DFT results

formula; space group; case; theory; result
WZ InP; -; -1.6% uniaxial strain along [11-20]; r²SCAN; "elastic strain energy 1.952 meV per atom; applied uniaxial stress (σ > 0 for tension) -1.527 GPa"
rhombohedral ZnGa₄P₄S; R3m; +1.5% biaxial strain in the (11-20) plane, other dimensions held; MACE-MPA-0 (machine-learned potential); "elastic strain energy 5.128 meV per atom; average in-plane stress (σxx + σyy)/2 (tensile > 0) 2.554 GPa"
trigonal MgCdSSe; P3m1; -1.5% biaxial strain in the (0001) plane, other dimensions held; GGA-PBEsol; "elastic strain energy 4.911 meV per atom; average in-plane stress (σxx + σyy)/2 (tensile > 0) -1.955 GPa"
monoclinic Pd₄AuSn; C2/m; +1.5% uniaxial strain along [001], other dimensions held; SevenNet-0 (machine-learned potential); "elastic strain energy 1.666 meV per atom; applied uniaxial stress (σ > 0 for tension) 2.085 GPa"
tetragonal CuAgB₂S₄; I4̄; +1.2% biaxial strain in the (100) plane; r²SCAN; "elastic strain energy 1.990 meV per atom; average in-plane stress (σxx + σyy)/2 (tensile > 0) 1.743 GPa"
hexagonal LaFBr₂; P6₃/mmc; +1.5% uniaxial strain along [11-20], other dimensions held; r2SCAN+D3(BJ); "elastic strain energy 1.708 meV per atom; applied uniaxial stress (σ > 0 for tension) 1.326 GPa"
zinc-blende MgSe; F-43m; +1.2% biaxial strain in the (111) plane; r²SCAN; "elastic strain energy 2.142 meV per atom; average in-plane stress (σxx + σyy)/2 (tensile > 0) 1.076 GPa"
wolframite-type ScNbO₄; P2/c; +2% uniaxial strain along [001]; r²SCAN; "elastic strain energy 3.135 meV per atom; applied uniaxial stress (σ > 0 for tension) 4.344 GPa"
tetragonal ScGaAl₂N₄; P4̄2m; -4.5% uniaxial strain along [001]; MACE-MPA-0 (machine-learned potential); "elastic strain energy 10.32 meV per atom; applied uniaxial stress (σ > 0 for tension) -5.458 GPa"
Bi2SiO5; Cmc21; +3.6% shear strain between [001] and [010]; GGA-PBEsol; "elastic strain energy 2.876 meV per atom; τ_shear 1.849 GPa"
tetragonal Ga₂AlP₃; I4̄m2; +1.5% biaxial strain in the (001) plane, other dimensions held; PET-OMat-S (machine-learned potential); "elastic strain energy 5.023 meV per atom; average in-plane stress (σxx + σyy)/2 (tensile > 0) 2.495 GPa"
tetragonal CdHg₂Zn₂Se₅; I4̄m2; +1% biaxial strain in the (001) plane; r²SCAN; "elastic strain energy 0.845 meV per atom; average in-plane stress (σxx + σyy)/2 (tensile > 0) 0.506 GPa"